1. bare amorphous Al2O3, reaction O-[C4H12NSi]* + HfCl4 → O-HfCl3* + [C4H12NSi]Cl* at a full inhibitor layer of (dimethylamino)trimethylsilane (bound by SiMe3(NMe2) → SiC4H12N* + CH3*; 0.9 per nm²), 1.11 nm² cell, gas at 10 Pa: transition-state theory on rev-vdW-DF2//r²SCAN+rVV10 (remark: not checked against measurements; from a constrained structure, not a true saddle; one patch of a glass that a learned potential made; the product can fall back, so it assumes a further step that takes 1 s; with estimated vibrations) log10 of the site-normalised net rate (s⁻¹) at 150 °C, parallel reactions not considered -15.6, log10 of the site-normalised net rate (s⁻¹) at 250 °C, parallel reactions not considered -10.2, log10 of the site-normalised net rate (s⁻¹) at 350 °C, parallel reactions not considered -7.7
2. amorphous SiO2 with 4.1 OH per nm², reaction [C4H7O2]* + Hf(NMe2)4 → NMe2* + [C4H7O2]Hf(NMe2)3 (Hf(NMe2)4 = tetrakis(dimethylamido)hafnium) at a full inhibitor layer of butanoic acid (bound by nPrCOOH + OH* → C4H7O2* + H2O; 3.4 per nm²), less one molecule per cell,, 1.45 nm² cell, gas at 10 Pa: transition-state theory on ωB97M-V//r²SCAN+rVV10 (remark: not checked against measurements; a higher saddle may lie on the way; an unconfirmed saddle; one patch of a glass that a learned potential made; the by-product is still bonded; the slab has a lower form; with estimated vibrations) log10 of the site-normalised net rate (s⁻¹) at 150 °C, parallel reactions not considered -6.9, log10 of the site-normalised net rate (s⁻¹) at 250 °C, parallel reactions not considered -6.6, log10 of the site-normalised net rate (s⁻¹) at 350 °C, parallel reactions not considered -6.4